Relaxed structures from a DFT study of Zr in place of Al at the 180° domain wall on (21-30) in wurtzite AlN

They can include metastable forms and reference structures, such as a clean host or a free molecule. Learned potentials proposed many of the starting structures, and made any amorphous part.

The defect with the wall at one place (Al161N162Zr, charge +1), relaxed in r2SCAN+rVV10:
324
Lattice="14.9181 0 0 0 8.2116 0 -0.0002 2.931 27.5021" pbc="T T T"
N 2.638 0.239 0.378
N 7.607 0.24 0.378
N 12.581 0.242 0.386
Al 4.553 0.252 0.388
Al 9.521 0.252 0.39
Al 14.495 0.252 0.399
N 0.151 1.982 0.721
Al 2.067 1.969 0.725
N 5.122 1.984 0.717
Al 7.037 1.97 0.724
N 10.093 1.983 0.719
Al 12.007 1.971 0.729
N 2.633 5.526 1.399
Al 4.554 5.529 1.41
N 7.604 5.527 1.399
Al 9.524 5.529 1.412
N 12.578 5.528 1.403
Al 14.497 5.53 1.416
N 0.165 7.277 1.719
Al 2.051 7.271 1.709
N 5.136 7.278 1.713
Al 7.022 7.272 1.708
N 10.107 7.278 1.715
Al 11.993 7.272 1.712
N 2.648 2.589 2.392
Al 4.538 2.587 2.389
N 7.619 2.589 2.392
Al 9.509 2.588 2.391
N 12.592 2.59 2.394
Al 14.483 2.588 2.392
N 0.162 4.34 2.732
Al 2.053 4.345 2.725
N 5.134 4.34 2.729
Al 7.025 4.345 2.725
N 10.106 4.34 2.73
Al 11.997 4.346 2.727
N 2.644 7.866 3.403
Al 4.54 7.868 3.41
N 7.615 7.866 3.403
Al 9.511 7.868 3.41
N 12.588 7.867 3.405
Al 14.485 7.868 3.412
N 0.158 1.414 3.745
Al 2.055 1.411 3.746
N 5.13 1.414 3.744
Al 7.027 1.412 3.746
N 10.102 1.414 3.744
Al 11.999 1.412 3.747
N 2.644 4.93 4.419
Al 4.54 4.929 4.423
N 7.616 4.93 4.42
Al 9.512 4.929 4.424
N 12.589 4.93 4.42
Al 14.486 4.929 4.424
N 0.158 6.688 4.755
Al 2.057 6.689 4.755
N 5.13 6.689 4.756
Al 7.028 6.69 4.755
N 10.102 6.689 4.756
Al 12.001 6.69 4.755
N 2.644 1.999 5.438
Al 4.543 1.998 5.438
N 7.616 1.999 5.438
Al 9.514 1.998 5.438
N 12.589 2 5.438
Al 14.488 1.998 5.438
N 0.158 3.758 5.773
Al 2.054 3.758 5.769
N 5.13 3.758 5.774
Al 7.026 3.759 5.769
N 10.102 3.758 5.774
Al 11.999 3.759 5.769
N 2.644 7.274 6.449
Al 4.541 7.277 6.447
N 7.615 7.274 6.449
Al 9.512 7.277 6.446
N 12.589 7.275 6.448
Al 14.486 7.277 6.444
N 0.157 0.821 6.789
Al 2.053 0.82 6.783
N 5.129 0.822 6.791
Al 7.025 0.82 6.784
N 10.101 0.822 6.79
Al 11.998 0.82 6.782
N 2.649 4.348 7.463
Al 4.539 4.343 7.468
N 7.619 4.348 7.464
Al 9.51 4.343 7.467
N 12.593 4.348 7.463
Al 14.484 4.343 7.465
N 0.162 6.098 7.796
Al 2.052 6.1 7.802
N 5.133 6.099 7.802
Al 7.023 6.101 7.803
N 10.104 6.099 7.8
Al 11.994 6.101 7.8
N 2.651 1.409 8.479
Al 4.537 1.416 8.486
N 7.621 1.41 8.48
Al 9.507 1.416 8.484
N 12.595 1.411 8.478
Al 14.481 1.416 8.482
N 0.149 3.16 8.788
Al 2.069 3.158 8.779
N 5.118 3.162 8.795
Al 7.038 3.159 8.783
N 10.09 3.161 8.792
Al 12.01 3.159 8.779
N 2.638 6.704 9.475
Al 4.553 6.718 9.469
N 7.606 6.705 9.476
Al 9.521 6.718 9.467
N 12.58 6.708 9.47
Al 14.494 6.72 9.458
N 0.152 8.447 9.81
Al 2.067 8.435 9.803
N 5.122 8.449 9.818
Al 7.037 8.437 9.806
N 10.093 8.448 9.814
Al 12.007 8.437 9.801
Al 0.25 3.769 10.556
N 2.164 3.758 10.565
Al 5.223 3.77 10.568
N 7.136 3.758 10.567
Al 10.193 3.77 10.563
N 12.107 3.76 10.562
Al 2.74 5.487 10.898
N 4.653 5.502 10.906
Al 7.707 5.489 10.902
N 9.621 5.501 10.902
Al 12.68 5.49 10.891
N 14.596 5.5 10.886
Al 0.248 9.047 11.581
N 2.168 9.044 11.588
Al 5.223 9.048 11.592
N 7.141 9.045 11.589
Al 10.192 9.048 11.587
N 12.112 9.046 11.583
Al 2.754 2.578 11.884
N 4.639 2.586 11.905
Al 7.725 2.579 11.887
N 9.611 2.586 11.9
Al 12.696 2.579 11.879
N 14.582 2.583 11.89
Al 0.269 6.108 12.537
N 2.158 6.107 12.576
Al 5.241 6.107 12.569
N 7.129 6.108 12.58
Al 10.207 6.107 12.562
N 12.097 6.11 12.566
Al 2.755 7.863 12.903
N 4.643 7.86 12.923
Al 7.723 7.864 12.907
N 9.614 7.86 12.917
Al 12.693 7.862 12.896
N 14.587 7.853 12.907
Al 0.264 3.172 13.57
N 2.161 3.173 13.592
Al 5.241 3.175 13.591
N 7.135 3.173 13.592
Al 10.208 3.175 13.586
N 12.107 3.174 13.586
Al 2.758 4.93 13.918
N 4.652 4.935 13.937
Al 7.724 4.93 13.925
N 9.619 4.933 13.927
Al 12.689 4.934 13.905
N 14.589 4.936 13.89
Al 0.268 8.439 14.584
N 2.163 8.445 14.612
Al 5.242 8.448 14.608
N 7.136 8.449 14.612
Al 10.208 8.45 14.601
N 12.106 8.445 14.601
Al 2.758 1.995 14.932
Al 7.724 1.998 14.938
N 9.621 1.998 14.942
Al 12.688 1.991 14.924
N 14.59 1.977 14.915
N 4.653 1.998 14.952
Al 0.27 5.536 15.543
N 2.162 5.518 15.626
Al 5.256 5.521 15.619
N 7.15 5.517 15.629
Al 10.199 5.526 15.609
N 12.095 5.531 15.603
Al 2.761 7.28 15.96
N 4.656 7.276 15.973
Al 7.728 7.281 15.96
N 9.623 7.282 15.963
Al 12.687 7.283 15.952
N 14.595 7.278 15.97
Al 0.272 2.553 16.579
N 2.164 2.588 16.639
Al 5.258 2.582 16.638
N 7.152 2.586 16.643
Al 10.198 2.576 16.633
N 12.095 2.571 16.628
N 14.541 4.304 16.82
Al 2.798 4.336 16.945
Al 12.636 4.33 16.917
N 4.674 4.344 16.979
Al 7.74 4.347 16.982
N 9.65 4.349 16.986
Al 0.27 7.931 17.634
Al 10.202 7.87 17.65
N 12.101 7.877 17.647
N 2.163 7.869 17.664
Al 5.259 7.867 17.658
N 7.152 7.862 17.663
Al 2.767 9.631 17.998
N 4.66 9.627 18.001
Al 7.731 9.624 17.999
N 9.624 9.625 18
Al 12.684 9.635 17.994
N 14.593 9.673 17.996
Zr 0.179 4.932 18.675
N 2.246 4.931 18.677
Al 5.256 4.931 18.678
N 7.153 4.93 18.678
Al 10.236 4.93 18.677
N 12.2 4.93 18.677
Al 2.797 6.726 19.026
N 4.674 6.697 19.019
Al 7.741 6.689 19.018
N 9.652 6.687 19.018
Al 12.638 6.75 19.032
N 14.545 6.858 19.052
Al 0.269 10.154 19.729
N 2.163 10.208 19.698
Al 5.26 10.205 19.698
N 7.153 10.211 19.696
Al 10.2 10.198 19.698
N 12.099 10.188 19.698
N 4.673 3.754 20.038
Al 7.741 3.76 20.035
N 9.652 3.762 20.032
Al 2.796 3.736 20.064
Al 12.637 3.721 20.086
N 14.542 3.659 20.164
N 2.164 7.275 20.713
Al 5.258 7.277 20.72
N 7.152 7.275 20.711
Al 10.199 7.278 20.731
N 12.095 7.279 20.734
Al 0.272 7.312 20.776
Al 2.766 9.037 21.066
N 4.658 9.036 21.05
Al 7.728 9.038 21.06
N 9.623 9.038 21.059
Al 12.686 9.035 21.077
N 14.587 9.037 21.096
N 2.163 4.339 21.729
Al 5.257 4.342 21.738
N 7.151 4.342 21.726
Al 10.199 4.344 21.75
Al 0.27 4.326 21.814
N 12.095 4.343 21.754
Al 2.762 6.101 22.078
N 4.656 6.101 22.064
Al 7.728 6.103 22.078
N 9.622 6.103 22.076
Al 12.687 6.101 22.087
N 14.593 6.093 22.072
N 7.137 9.621 22.748
Al 0.265 9.626 22.787
N 2.164 9.623 22.75
Al 5.242 9.621 22.756
Al 10.205 9.622 22.762
N 12.105 9.624 22.76
Al 2.761 3.168 23.098
N 4.654 3.172 23.082
Al 7.726 3.169 23.091
N 9.619 3.169 23.092
Al 12.69 3.168 23.113
N 14.588 3.164 23.132
Al 0.264 6.687 23.783
N 2.161 6.684 23.76
Al 5.239 6.689 23.768
N 7.135 6.686 23.762
Al 10.208 6.689 23.775
N 12.108 6.686 23.77
Al 2.754 8.443 24.108
N 4.648 8.446 24.101
Al 7.725 8.444 24.106
N 9.621 8.446 24.107
Al 12.694 8.444 24.116
N 14.593 8.442 24.116
Al 0.267 3.754 24.821
N 2.158 3.759 24.779
Al 5.24 3.756 24.79
N 7.129 3.76 24.776
Al 10.206 3.755 24.796
N 12.097 3.76 24.791
Al 2.755 5.513 25.129
N 4.643 5.512 25.113
Al 7.724 5.513 25.127
N 9.614 5.512 25.119
Al 12.695 5.513 25.137
N 14.587 5.511 25.125
Al 0.267 9.038 25.82
N 2.153 9.032 25.794
Al 5.24 9.04 25.808
N 7.125 9.033 25.793
Al 10.21 9.04 25.812
N 12.097 9.034 25.8
Al 2.739 10.78 26.108
N 4.656 10.785 26.107
Al 7.706 10.782 26.106
N 9.625 10.784 26.111
Al 12.679 10.782 26.117
N 14.6 10.781 26.125
Al 0.251 6.131 26.801
N 2.165 6.117 26.791
Al 5.224 6.13 26.792
N 7.138 6.117 26.79
Al 10.194 6.13 26.796
N 12.109 6.119 26.796
Al 2.738 7.848 27.13
Al 7.708 7.849 27.129
Al 12.68 7.849 27.135
N 4.651 7.861 27.128
N 9.622 7.86 27.131
N 14.595 7.859 27.137

The defect with the wall at one place (Al161N162Zr, charge +1), relaxed in r2SCAN+rVV10:
324
Lattice="14.9181 0 0 0 8.2116 0 -0.0002 2.931 27.5021" pbc="T T T"
N 2.649 0.241 0.367
N 7.619 0.239 0.372
N 12.592 0.239 0.37
Al 4.563 0.252 0.369
Al 9.532 0.251 0.373
Al 14.506 0.25 0.362
N 0.16 1.981 0.692
Al 2.076 1.971 0.696
N 5.134 1.982 0.707
Al 7.048 1.97 0.707
N 10.103 1.983 0.712
Al 12.015 1.968 0.704
N 2.643 5.527 1.389
Al 4.564 5.529 1.393
N 7.615 5.526 1.395
Al 9.533 5.529 1.397
N 12.588 5.525 1.393
Al 14.508 5.528 1.387
N 0.173 7.276 1.695
Al 2.06 7.271 1.684
N 5.145 7.278 1.705
Al 7.031 7.272 1.692
N 10.117 7.279 1.711
Al 12.002 7.27 1.689
Al 14.487 2.589 2.343
N 2.659 2.591 2.372
Al 4.548 2.589 2.367
N 7.627 2.589 2.386
Al 9.515 2.588 2.374
N 12.597 2.588 2.381
N 0.169 4.334 2.712
Al 2.063 4.343 2.701
N 5.142 4.341 2.722
Al 7.033 4.346 2.712
N 10.112 4.341 2.728
Al 12.001 4.344 2.708
N 2.649 7.867 3.391
Al 4.548 7.868 3.391
N 7.62 7.866 3.398
Al 9.514 7.868 3.397
N 12.594 7.865 3.398
Al 14.491 7.865 3.375
N 0.167 1.417 3.696
Al 2.067 1.415 3.711
N 5.136 1.414 3.732
Al 7.032 1.411 3.73
N 10.104 1.416 3.743
Al 11.998 1.411 3.724
N 2.649 4.926 4.406
Al 4.548 4.931 4.406
N 7.62 4.93 4.418
Al 9.513 4.93 4.414
N 12.592 4.926 4.417
Al 14.488 4.92 4.389
N 0.166 6.67 4.72
Al 2.068 6.684 4.729
N 5.134 6.69 4.747
Al 7.031 6.691 4.743
Al 11.997 6.688 4.738
N 10.102 6.691 4.757
Al 14.486 2.017 5.349
N 2.661 2.011 5.409
Al 4.557 2.007 5.414
N 7.605 1.999 5.434
Al 9.499 2.002 5.425
N 12.593 1.999 5.431
N 0.16 3.759 5.775
Al 2.069 3.764 5.758
N 5.133 3.763 5.769
Al 7.027 3.762 5.766
N 10.099 3.758 5.778
Al 11.994 3.761 5.766
Al 14.484 7.245 6.384
N 2.661 7.264 6.434
Al 4.558 7.268 6.438
N 7.603 7.279 6.449
Al 9.497 7.274 6.443
N 12.591 7.28 6.445
N 0.215 0.785 6.626
Al 2.12 0.811 6.723
N 5.105 0.83 6.792
Al 7.015 0.828 6.788
N 10.081 0.825 6.785
Al 11.957 0.817 6.75
Al 14.485 4.412 7.44
N 7.603 4.343 7.469
Al 9.496 4.348 7.464
N 12.592 4.349 7.469
N 2.655 4.358 7.453
Al 4.554 4.351 7.456
Al 2.072 6.117 7.799
N 5.131 6.106 7.806
Al 7.025 6.105 7.805
N 10.095 6.108 7.807
Al 11.988 6.113 7.804
N 0.162 6.155 7.802
N 2.556 1.411 8.482
Al 4.52 1.411 8.483
N 7.602 1.411 8.484
Al 9.499 1.412 8.484
N 12.509 1.412 8.483
Zr 14.575 1.413 8.481
Al 2.119 3.231 8.838
N 5.104 3.168 8.824
Al 7.014 3.17 8.824
N 10.081 3.178 8.825
Al 11.958 3.207 8.831
N 0.21 3.338 8.857
Al 14.486 6.635 9.534
N 2.657 6.669 9.504
Al 4.556 6.679 9.504
N 7.602 6.692 9.502
Al 9.495 6.686 9.504
N 12.592 6.689 9.504
N 10.082 8.447 9.844
N 5.104 8.455 9.838
Al 7.014 8.453 9.841
Al 2.119 8.414 9.892
Al 11.959 8.429 9.87
N 0.213 8.352 9.97
N 2.66 3.76 10.54
Al 4.557 3.759 10.537
N 7.603 3.756 10.517
Al 9.497 3.758 10.526
N 12.591 3.756 10.519
Al 14.483 3.792 10.581
N 0.168 5.518 10.901
Al 2.07 5.516 10.883
N 5.133 5.519 10.865
Al 7.027 5.519 10.866
N 10.097 5.517 10.856
Al 11.989 5.518 10.872
N 7.604 9.035 11.532
Al 9.498 9.035 11.544
N 12.593 9.032 11.535
N 2.661 9.035 11.56
Al 4.557 9.037 11.556
Al 14.486 9.019 11.62
N 0.162 2.574 11.878
Al 2.069 2.582 11.893
N 5.134 2.584 11.882
Al 7.028 2.585 11.883
N 10.099 2.582 11.87
Al 11.993 2.582 11.884
N 2.651 6.105 12.566
Al 4.551 6.103 12.568
N 7.618 6.102 12.554
Al 9.514 6.102 12.562
N 12.591 6.104 12.556
Al 14.491 6.107 12.593
N 0.167 7.857 12.938
Al 2.066 7.861 12.919
N 5.136 7.862 12.898
Al 7.03 7.862 12.897
N 10.102 7.865 12.888
Al 11.994 7.861 12.904
N 2.648 3.167 13.577
Al 4.548 3.171 13.581
N 7.621 3.167 13.568
Al 9.516 3.17 13.574
N 12.594 3.165 13.566
Al 14.492 3.168 13.589
N 0.163 4.923 13.922
Al 2.061 4.925 13.922
N 5.135 4.927 13.913
Al 7.031 4.925 13.912
N 10.107 4.927 13.907
Al 12.001 4.924 13.914
Al 4.55 8.448 14.602
Al 9.516 8.448 14.596
Al 14.488 8.447 14.627
N 2.659 8.453 14.597
N 7.627 8.453 14.582
N 12.597 8.452 14.585
N 0.168 1.992 14.931
Al 2.06 1.994 14.943
N 5.141 1.993 14.925
Al 7.031 1.994 14.933
N 10.112 1.993 14.919
Al 12.001 1.994 14.935
N 2.659 5.515 15.606
Al 4.546 5.522 15.618
N 7.631 5.514 15.598
Al 9.516 5.521 15.613
N 12.603 5.513 15.6
Al 14.489 5.519 15.627
N 0.156 7.262 15.931
Al 2.077 7.263 15.923
N 5.13 7.266 15.917
Al 7.049 7.264 15.912
N 10.099 7.266 15.912
Al 12.017 7.262 15.914
N 2.647 2.6 16.602
Al 4.562 2.612 16.602
N 7.618 2.598 16.596
Al 9.532 2.612 16.598
N 12.59 2.598 16.597
Al 14.505 2.612 16.607
N 0.161 4.34 16.943
Al 2.075 4.33 16.941
N 5.134 4.341 16.937
Al 7.048 4.33 16.935
N 10.105 4.342 16.934
Al 12.018 4.329 16.936
Al 0.261 7.875 17.707
N 2.175 7.865 17.694
Al 5.234 7.875 17.698
N 7.149 7.864 17.686
Al 10.202 7.875 17.696
N 12.118 7.863 17.686
Al 2.749 9.595 18.037
N 4.663 9.607 18.027
Al 7.719 9.594 18.032
N 9.634 9.608 18.024
Al 12.689 9.592 18.034
N 14.604 9.606 18.029
Al 0.258 4.942 18.724
N 2.178 4.94 18.712
Al 5.232 4.941 18.72
N 7.152 4.939 18.707
Al 10.202 4.941 18.718
N 12.122 4.938 18.707
Al 2.763 6.684 19.02
N 4.649 6.69 19.023
Al 7.734 6.684 19.016
N 9.62 6.69 19.021
Al 12.705 6.683 19.017
N 14.591 6.689 19.027
Al 0.273 10.212 19.7
N 2.163 10.214 19.702
Al 5.247 10.211 19.699
N 7.137 10.213 19.7
Al 10.218 10.211 19.698
N 12.108 10.213 19.7
Al 2.759 3.758 20.035
N 4.65 3.752 20.038
Al 7.731 3.758 20.033
N 9.622 3.753 20.038
Al 12.703 3.757 20.034
N 14.593 3.752 20.04
Al 0.271 7.28 20.72
N 2.167 7.279 20.713
Al 5.245 7.28 20.718
N 7.141 7.278 20.711
Al 10.216 7.28 20.718
N 12.112 7.278 20.711
Al 2.756 9.036 21.055
N 4.654 9.038 21.052
Al 7.729 9.035 21.054
N 9.626 9.038 21.052
Al 12.7 9.035 21.054
N 14.598 9.037 21.053
Al 0.27 4.341 21.732
N 2.166 4.343 21.728
Al 5.244 4.342 21.732
N 7.139 4.342 21.727
Al 10.215 4.341 21.732
N 12.111 4.342 21.727
Al 2.755 6.102 22.063
N 4.654 6.101 22.063
Al 7.727 6.102 22.063
N 9.625 6.101 22.064
Al 12.699 6.102 22.063
N 14.597 6.101 22.063
Al 0.268 9.622 22.745
N 2.166 9.623 22.746
Al 5.241 9.622 22.746
N 7.14 9.623 22.746
Al 10.213 9.622 22.746
N 12.111 9.623 22.745
Al 2.757 3.171 23.077
N 4.653 3.17 23.081
Al 7.729 3.171 23.077
N 9.625 3.17 23.082
Al 12.701 3.171 23.076
N 14.597 3.17 23.08
Al 0.269 6.689 23.752
N 2.167 6.687 23.756
Al 5.243 6.689 23.754
N 7.14 6.686 23.757
Al 10.214 6.689 23.755
N 12.111 6.686 23.757
Al 2.758 8.444 24.09
N 4.654 8.446 24.098
Al 7.73 8.444 24.091
N 9.626 8.446 24.099
Al 12.702 8.443 24.09
N 14.599 8.445 24.096
Al 0.271 3.755 24.773
N 2.162 3.76 24.77
Al 5.246 3.755 24.774
N 7.136 3.76 24.772
Al 10.216 3.755 24.776
N 12.107 3.76 24.77
Al 2.761 5.513 25.108
N 4.651 5.511 25.108
Al 7.732 5.513 25.111
N 9.622 5.511 25.11
Al 12.703 5.512 25.109
N 14.594 5.511 25.104
Al 0.274 9.04 25.789
N 2.16 9.035 25.786
Al 5.249 9.04 25.792
N 7.135 9.034 25.788
Al 10.219 9.04 25.793
N 12.104 9.033 25.787
Al 2.746 10.783 26.087
N 4.665 10.785 26.1
Al 7.717 10.783 26.09
N 9.637 10.785 26.103
Al 12.687 10.781 26.087
N 14.607 10.783 26.095
Al 0.262 6.132 26.766
N 2.176 6.12 26.777
Al 5.235 6.13 26.775
N 7.15 6.117 26.784
Al 10.202 6.13 26.777
N 12.118 6.116 26.782
Al 2.749 7.849 27.109
Al 7.719 7.849 27.114
Al 12.689 7.847 27.111
N 4.662 7.86 27.122
N 9.634 7.861 27.126
N 14.603 7.859 27.118

The defect with the wall at one place (Al161N162Zr, charge +1), relaxed in r2SCAN+rVV10:
324
Lattice="14.9181 0 0 0 8.2116 0 -0.0002 2.931 27.5021" pbc="T T T"
N 2.641 0.24 0.374
N 7.612 0.24 0.374
N 12.586 0.241 0.376
Al 4.555 0.252 0.379
Al 9.526 0.252 0.379
Al 14.5 0.252 0.38
N 0.154 1.982 0.713
Al 2.069 1.97 0.715
N 5.126 1.983 0.713
Al 7.04 1.97 0.715
N 10.098 1.982 0.714
Al 12.012 1.97 0.716
N 2.638 5.527 1.395
Al 4.557 5.529 1.401
N 7.609 5.527 1.395
Al 9.528 5.529 1.401
N 12.582 5.527 1.396
Al 14.502 5.529 1.4
N 0.168 7.277 1.708
Al 2.054 7.272 1.698
N 5.14 7.278 1.709
Al 7.026 7.272 1.698
N 10.112 7.278 1.709
Al 11.998 7.272 1.699
N 2.652 2.589 2.387
Al 4.542 2.587 2.38
N 7.623 2.589 2.387
Al 9.513 2.587 2.38
N 12.597 2.589 2.388
Al 14.487 2.587 2.378
N 0.166 4.34 2.721
Al 2.057 4.345 2.714
N 5.138 4.34 2.725
Al 7.029 4.345 2.715
N 10.11 4.34 2.724
Al 12.001 4.345 2.714
N 2.647 7.866 3.398
Al 4.543 7.867 3.4
N 7.619 7.866 3.398
Al 9.515 7.868 3.399
N 12.593 7.866 3.398
Al 14.489 7.867 3.397
N 0.162 1.412 3.736
Al 2.059 1.411 3.735
N 5.134 1.413 3.74
Al 7.031 1.411 3.736
N 10.106 1.413 3.739
Al 12.004 1.411 3.735
N 2.649 4.93 4.413
Al 4.545 4.929 4.414
N 7.62 4.93 4.414
Al 9.516 4.93 4.412
N 12.593 4.93 4.413
Al 14.49 4.93 4.406
N 0.162 6.688 4.748
Al 2.061 6.689 4.744
Al 7.032 6.689 4.745
Al 12.005 6.69 4.744
N 5.134 6.689 4.752
N 10.107 6.689 4.751
N 2.648 1.998 5.432
Al 4.547 1.998 5.429
N 7.62 1.998 5.433
Al 9.518 1.998 5.427
N 12.593 1.999 5.433
Al 14.492 1.997 5.422
N 0.164 3.756 5.755
Al 2.06 3.758 5.755
N 5.135 3.757 5.769
Al 7.03 3.758 5.758
N 10.105 3.758 5.767
Al 12 3.758 5.755
N 2.647 7.273 6.445
Al 4.545 7.276 6.439
N 7.619 7.274 6.444
Al 9.516 7.277 6.436
N 12.593 7.274 6.445
Al 14.491 7.275 6.433
N 0.161 0.82 6.779
Al 2.059 0.819 6.771
N 5.133 0.822 6.787
Al 7.028 0.819 6.773
N 10.105 0.822 6.785
Al 12.001 0.82 6.773
Al 14.486 4.342 7.434
N 2.659 4.347 7.454
Al 4.549 4.343 7.459
N 7.621 4.348 7.457
Al 9.509 4.344 7.453
N 12.595 4.348 7.454
N 0.167 6.091 7.791
Al 2.06 6.097 7.793
N 5.137 6.1 7.8
Al 7.026 6.101 7.794
N 10.106 6.098 7.796
Al 11.995 6.1 7.79
N 2.662 1.407 8.474
Al 4.55 1.415 8.48
N 7.621 1.409 8.474
Al 9.504 1.415 8.472
N 12.597 1.413 8.48
Al 14.484 1.414 8.464
N 0.164 3.16 8.75
Al 2.084 3.155 8.761
N 5.125 3.165 8.796
Al 7.048 3.159 8.775
N 10.083 3.161 8.785
Al 12 3.162 8.763
Al 14.491 6.71 9.444
N 2.646 6.696 9.474
Al 4.564 6.715 9.467
N 7.605 6.702 9.472
Al 9.518 6.718 9.458
N 12.581 6.706 9.467
N 0.167 8.427 9.78
Al 2.083 8.428 9.787
N 5.128 8.448 9.821
Al 7.045 8.437 9.801
N 10.086 8.448 9.808
Al 11.995 8.433 9.792
Al 0.248 3.794 10.486
N 12.09 3.777 10.546
N 2.157 3.759 10.562
Al 5.247 3.774 10.565
N 7.157 3.757 10.565
Al 10.178 3.779 10.552
Al 2.75 5.489 10.902
N 4.661 5.5 10.913
Al 7.713 5.494 10.903
N 9.625 5.511 10.902
Al 12.665 5.501 10.897
N 14.591 5.506 10.912
Al 0.247 9.016 11.531
N 2.163 9.048 11.582
Al 5.246 9.046 11.594
N 7.162 9.046 11.587
Al 10.175 9.039 11.585
N 12.093 9.033 11.58
N 14.523 2.544 11.731
Al 12.635 2.567 11.828
Al 2.794 2.57 11.851
N 4.662 2.585 11.899
Al 7.74 2.582 11.896
N 9.637 2.592 11.909
Al 0.268 6.174 12.549
N 2.154 6.113 12.582
Al 5.257 6.111 12.575
N 7.143 6.107 12.585
Al 10.199 6.113 12.568
N 12.09 6.125 12.572
Al 2.763 7.875 12.911
N 4.651 7.865 12.924
Al 7.728 7.866 12.918
N 9.615 7.862 12.926
Al 12.678 7.879 12.914
N 14.581 7.91 12.92
Zr 0.174 3.177 13.591
N 2.24 3.174 13.593
Al 5.251 3.176 13.601
N 7.148 3.173 13.596
Al 10.234 3.175 13.601
N 12.197 3.173 13.595
N 4.669 4.941 13.939
Al 7.737 4.929 13.94
N 9.647 4.931 13.939
Al 2.792 4.967 13.945
Al 12.633 4.992 13.954
N 14.542 5.101 13.971
N 2.159 8.448 14.617
Al 5.256 8.446 14.621
Al 10.197 8.439 14.623
N 12.095 8.43 14.621
N 7.149 8.451 14.617
Al 0.266 8.396 14.65
Al 2.79 1.978 14.981
N 4.669 1.995 14.957
Al 7.736 2.002 14.953
N 9.648 2.003 14.952
Al 12.633 1.964 15.005
N 14.54 1.903 15.08
N 2.161 5.517 15.632
Al 5.255 5.519 15.639
N 7.149 5.517 15.631
Al 10.195 5.52 15.651
N 12.092 5.521 15.655
Al 0.269 5.553 15.695
Al 2.762 7.279 15.985
N 4.654 7.277 15.971
Al 7.725 7.279 15.98
N 9.619 7.279 15.98
Al 12.683 7.277 15.998
N 14.584 7.279 16.015
N 2.16 2.58 16.65
N 7.148 2.583 16.647
Al 0.268 2.569 16.733
Al 5.254 2.584 16.658
Al 10.196 2.586 16.67
N 12.093 2.584 16.675
Al 2.759 4.343 16.997
N 4.654 4.343 16.984
Al 7.725 4.345 16.998
N 9.619 4.345 16.997
Al 12.684 4.343 17.007
N 14.591 4.335 16.992
Al 0.264 7.868 17.705
N 2.162 7.864 17.668
Al 5.241 7.863 17.674
N 7.135 7.862 17.668
Al 10.204 7.864 17.681
N 12.103 7.865 17.68
Al 2.758 9.62 18.021
N 4.652 9.624 18.003
Al 7.723 9.621 18.015
N 9.618 9.621 18.013
Al 12.687 9.62 18.036
N 14.586 9.616 18.051
Al 0.263 4.929 18.704
N 2.16 4.929 18.68
Al 5.238 4.93 18.689
N 7.133 4.93 18.682
Al 10.207 4.931 18.696
N 12.106 4.93 18.691
Al 2.751 6.689 19.031
N 4.647 6.689 19.019
Al 7.722 6.689 19.029
N 9.619 6.689 19.026
Al 12.691 6.689 19.039
N 14.591 6.685 19.034
Al 0.265 10.208 19.737
N 2.162 10.209 19.703
Al 5.237 10.21 19.707
N 7.133 10.209 19.699
Al 10.204 10.209 19.713
N 12.101 10.21 19.714
Al 2.751 3.757 20.045
N 4.647 3.757 20.034
Al 7.721 3.757 20.043
N 9.618 3.757 20.04
N 14.591 3.756 20.045
Al 12.692 3.757 20.052
Al 0.262 7.274 20.733
N 2.16 7.276 20.715
Al 5.236 7.276 20.72
N 7.132 7.276 20.715
Al 10.206 7.277 20.726
N 12.104 7.277 20.722
Al 2.751 9.034 21.063
N 4.647 9.035 21.052
Al 7.72 9.035 21.06
N 9.617 9.035 21.058
Al 12.691 9.034 21.07
N 14.59 9.031 21.07
Al 0.262 4.344 21.744
N 2.159 4.344 21.729
Al 5.235 4.343 21.735
N 7.131 4.344 21.729
Al 10.206 4.343 21.739
N 12.104 4.344 21.735
Al 2.749 6.102 22.075
N 4.646 6.102 22.067
Al 7.72 6.102 22.074
N 9.617 6.102 22.071
Al 12.692 6.102 22.08
N 14.59 6.1 22.075
N 2.16 9.622 22.75
N 7.131 9.622 22.748
Al 0.261 9.621 22.764
Al 5.234 9.622 22.753
Al 10.204 9.622 22.757
N 12.103 9.623 22.755
Al 2.75 3.171 23.086
N 4.646 3.171 23.082
Al 7.721 3.171 23.085
N 9.617 3.171 23.085
Al 12.694 3.17 23.09
N 14.591 3.17 23.087
Al 0.262 6.689 23.769
N 2.159 6.687 23.762
Al 5.235 6.689 23.763
N 7.132 6.687 23.761
Al 10.206 6.689 23.766
N 12.104 6.687 23.766
Al 2.751 8.444 24.101
N 4.647 8.446 24.101
Al 7.722 8.444 24.1
N 9.618 8.446 24.103
Al 12.695 8.444 24.105
N 14.591 8.445 24.107
Al 0.264 3.755 24.786
N 2.155 3.76 24.774
Al 5.237 3.755 24.782
N 7.127 3.76 24.773
Al 10.209 3.755 24.784
N 12.1 3.76 24.777
Al 2.753 5.513 25.121
N 4.642 5.511 25.112
Al 7.724 5.513 25.12
N 9.614 5.511 25.114
Al 12.697 5.512 25.123
N 14.587 5.51 25.116
Al 0.268 9.04 25.805
N 2.154 9.034 25.792
Al 5.24 9.04 25.801
N 7.126 9.034 25.791
Al 10.211 9.04 25.803
N 12.097 9.034 25.794
Al 2.737 10.783 26.098
N 4.657 10.785 26.103
Al 7.709 10.783 26.098
N 9.628 10.785 26.105
Al 12.681 10.783 26.1
N 14.601 10.785 26.106
Al 0.253 6.13 26.786
N 2.168 6.118 26.787
Al 5.225 6.13 26.784
N 7.14 6.117 26.787
Al 10.197 6.13 26.786
N 12.112 6.118 26.789
Al 2.74 7.849 27.121
Al 7.711 7.849 27.12
Al 12.684 7.848 27.122
N 4.654 7.86 27.125
N 9.625 7.86 27.126
N 14.598 7.859 27.126
